Calculated properties

According to r2SCAN-D4//ωB97X-D3(BJ), gaseous GeFI (name: fluoroiodogermylene) (remark: not checked against measurements) has an adiabatic IE of 9.43 eV and an adiabatic electron affinity of 1.49 eV.
At the ωB97M-V//ωB97X-D3(BJ) level, gaseous NMe2 (name: dimethylaminyl radical) (remark: a ground state's spin is unsure; the ion is taken intact, though it has a lower isomer) shows an adiabatic IE of 8.82 eV.
At the CCSD(T)//ωB97X-D3(BJ) level, gaseous GeBr4 (name: germanium tetrabromide) (remark: not checked against measurements) shows an adiabatic IE of 10.36 eV, a vertical electron affinity of 1.19 eV, an adiabatic electron affinity of 2.15 eV and an anion vertical detachment energy of 3.28 eV.
According to B2GP-PLYP-D3(BJ)//ωB97X-D3(BJ), gaseous C5Me5 (name: pentamethylcyclopentadienyl radical) has an adiabatic IE of 6.71 eV and an adiabatic electron affinity of 1.31 eV.
According to ωB97M-V//ωB97X-D3(BJ), gaseous Ta(SiCl3)Cl3 (name: trichloro(trichlorosilyl)tantalum) (remark: not checked against measurements) has an IP_ad (cation rearranges during geometry optimization) of 7.34 eV.
At the PBE0-D3(BJ)//ωB97X-D3(BJ) level, gaseous CuCl(NH2) (name: amidochlorocopper) (remark: not checked against measurements; the double hybrid and the other functionals disagree) shows an IP_ad (cation rearranges during geometry optimization) of 9.26 eV, a vertical electron affinity of 2.37 eV, an adiabatic electron affinity of 2.49 eV and an anion vertical detachment energy of 2.88 eV.
According to ωB97M-V//ωB97X-D3(BJ), gaseous C6H7 (SMILES [CH2]C1=CC=CC1) (remark: not checked against measurements) has an adiabatic IE of 6.90 eV.
According to r2SCAN-D4//ωB97X-D3(BJ), gaseous SiH2Cl2 (name: dichlorosilane (DCS)) has an adiabatic IE of 11.02 eV.
According to ωB97M-V//ωB97X-D3(BJ), gaseous Co(NO)(NCMe) (name: (acetonitrile)(nitrosyl)cobalt) (remark: not checked against measurements; spin-contaminated; a ground state's spin is unsure) has an IP_ad (cation rearranges during geometry optimization) of 5.96 eV.
At the B2GP-PLYP-D3(BJ)//ωB97X-D3(BJ) level, gaseous ReO2Br (name: bromodioxorhenium) (remark: not checked against measurements) shows an adiabatic IE of 9.50 eV, a vertical electron affinity of 2.06 eV, an adiabatic electron affinity of 2.33 eV and an anion vertical detachment energy of 2.56 eV.
According to CCSD(T)//ωB97X-D3(BJ), gaseous CH2OMe (name: methoxymethyl radical) has an adiabatic IE of 6.94 eV.
At the ωB97M-V//ωB97X-D3(BJ) level, gaseous CH3CH2SSCH2 (remark: not checked against measurements) shows an IP_ad (cation rearranges during geometry optimization) of 6.65 eV.